## Ni2SnSb [P-6m2]
hybrid DFT (HSE06) results
calculated E_g: 0.00 eV

## Mg2GdCu [I4/mmm], on the lattice of Mg2GdAg
HSE12s results
calculated E_g: 0.00 eV